DFT results

a collision-limit estimate on CCSD(T)//PBE0-D3(BJ) run on gas-phase reaction ZnMe(hmds) → ZnMe + hmds, hmds: bis(trimethylsilyl)amido (remark: not checked against measurements) finished: log10 of an upper bound on the high-pressure rate constant in s⁻¹ (200 °C) = -27.2, log10 of an upper bound on the high-pressure rate constant in s⁻¹ (300 °C) = -19.1, log10 of an upper bound on the high-pressure rate constant in s⁻¹ (400 °C) = -13.4
a collision-limit estimate on r2SCAN-D4//PBE0-D3(BJ) run on the gas-phase reaction [LaF3]2 → 2 LaF3 (remark: not checked against measurements) finished: log10 of an upper bound on the high-pressure rate constant in s⁻¹ (200 °C) = -3.8, log10 of an upper bound on the high-pressure rate constant in s⁻¹ (300 °C) = 0.1, log10 of an upper bound on the high-pressure rate constant in s⁻¹ (400 °C) = 2.9
a collision-limit estimate on PBE0-D3(BJ) run on gas-phase reaction Ta(NtBu)(OiPr)3 → Ta(NtBu)(OiPr)2 + OiPr (remark: not checked against measurements) finished: log10 of an upper bound on the high-pressure rate constant in s⁻¹ (200 °C) = -30.0, log10 of an upper bound on the high-pressure rate constant in s⁻¹ (300 °C) = -21.0, log10 of an upper bound on the high-pressure rate constant in s⁻¹ (400 °C) = -14.6
a collision-limit estimate on PBE0-D3(BJ) run on gas-phase reaction Pb(NMe2) → Pb + NMe2 (remark: not checked against measurements; spin-orbit coupling is treated only roughly) finished: log10 of an upper bound on the high-pressure rate constant in s⁻¹ (200 °C) = 1.2, log10 of an upper bound on the high-pressure rate constant in s⁻¹ (300 °C) = 3.7, log10 of an upper bound on the high-pressure rate constant in s⁻¹ (400 °C) = 5.5
a collision-limit estimate on ωB97M-V//PBE0-D3(BJ) run on gas-phase reaction [La(NH2)3]2 → 2 La(NH2)3 (remark: not checked against measurements) finished: log10 of an upper bound on the high-pressure rate constant in s⁻¹ (200 °C) = -6.7, log10 of an upper bound on the high-pressure rate constant in s⁻¹ (300 °C) = -2.2, log10 of an upper bound on the high-pressure rate constant in s⁻¹ (400 °C) = 1.0
a collision-limit estimate on r2SCAN-D4//PBE0-D3(BJ) run on gas-phase reaction GeMe3(OiPr) → GeMe3 + OiPr (remark: not checked against measurements) finished: log10 of an upper bound on the high-pressure rate constant in s⁻¹ (200 °C) = -21.6, log10 of an upper bound on the high-pressure rate constant in s⁻¹ (300 °C) = -14.4, log10 of an upper bound on the high-pressure rate constant in s⁻¹ (400 °C) = -9.4
a collision-limit estimate on ωB97M(2)//PBE0-D3(BJ) run on gas-phase reaction TiH(OMe)3 → Ti(OMe)3 + H (remark: not checked against measurements) finished: log10 of an upper bound on the high-pressure rate constant in s⁻¹ (200 °C) = -9.3, log10 of an upper bound on the high-pressure rate constant in s⁻¹ (300 °C) = -4.5, log10 of an upper bound on the high-pressure rate constant in s⁻¹ (400 °C) = -1.1
a collision-limit estimate on ωB97M-V//PBE0-D3(BJ) run on the gas-phase reaction RuI → Ru + I (remark: not checked against measurements; spin-orbit coupling is treated only roughly) finished: log10 of an upper bound on the high-pressure rate constant in s⁻¹ (200 °C) = -14.2, log10 of an upper bound on the high-pressure rate constant in s⁻¹ (300 °C) = -9.1, log10 of an upper bound on the high-pressure rate constant in s⁻¹ (400 °C) = -5.6
a collision-limit estimate on CCSD(T)//PBE0-D3(BJ) run on the gas-phase reaction MoCpH(CO)3 → MoH(CO)3 + Cp (remark: not checked against measurements) finished: log10 of an upper bound on the high-pressure rate constant in s⁻¹ (200 °C) = -36.0, log10 of an upper bound on the high-pressure rate constant in s⁻¹ (300 °C) = -26.1, log10 of an upper bound on the high-pressure rate constant in s⁻¹ (400 °C) = -19.1
a collision-limit estimate on PBE0-D3(BJ) run on gas-phase reaction TiCpF3 → TiCpF2 + F (remark: not checked against measurements) finished: log10 of an upper bound on the high-pressure rate constant in s⁻¹ (200 °C) = -36.8, log10 of an upper bound on the high-pressure rate constant in s⁻¹ (300 °C) = -27.1, log10 of an upper bound on the high-pressure rate constant in s⁻¹ (400 °C) = -20.4
a collision-limit estimate on ωB97M-V//PBE0-D3(BJ) run on gas-phase reaction Fe(CO)4(SMe2) → Fe(CO)3(SMe2) + CO (remark: not checked against measurements; unsure, as CCSD(T) disagrees; a ground state's spin is unsure) finished: log10 of an upper bound on the high-pressure rate constant in s⁻¹ (200 °C) = 7.7, log10 of an upper bound on the high-pressure rate constant in s⁻¹ (300 °C) = 9.8, log10 of an upper bound on the high-pressure rate constant in s⁻¹ (400 °C) = 11.3
a collision-limit estimate on r2SCAN-D4//PBE0-D3(BJ) run on the gas-phase reaction GeH3(iBu) → GeH3 + iBu (remark: not checked against measurements) finished: log10 of an upper bound on the high-pressure rate constant in s⁻¹ (200 °C) = -12.7, log10 of an upper bound on the high-pressure rate constant in s⁻¹ (300 °C) = -7.2, log10 of an upper bound on the high-pressure rate constant in s⁻¹ (400 °C) = -3.3